Computed values

formula & system & functional & largest bromine–indium–nitrogen bond angle [deg] \\
\hline
gaseous InBr3(py)⁺ & doublet, cation of: tribromo(pyridine)indium & ωB97X-D3(BJ) & 111 \\